Simulation summary

Calculations on BaCrCl4 [I4/mcm] with r2SCAN+rVV10 yield a calculated lowest direct bandgap of 2.06 eV. With r2SCAN+rVV10, we obtain for PdSiBr7 [P-1] a calculated lowest direct bandgap of 0.65 eV. Calculations on L-antimony(III) oxyfluoride [Pnma] with HSE yield a calculated lowest direct bandgap of 4.59 eV. With HSE, we obtain for RbBi2AuO4 [C2] a calculated lowest direct bandgap of 3.48 eV and a density of 6.27 g/cm³. Calculations on Cs2AgCuF8 [Immm] with HSE yield a calculated lowest direct bandgap of 3.82 eV. Calculations on BaZn2P2 [I4/mmm] with HSE yield a calculated lowest direct bandgap of 0.93 eV. Calculations on Pb3Al2O5Cl2 [I213] with HSE yield a calculated lowest direct bandgap of 3.95 eV and a calculated band gap with SOC of 3.33 eV. With HSE, we obtain for BaZn2Sb2 [Pnma] a calculated lowest direct bandgap of 0.22 eV.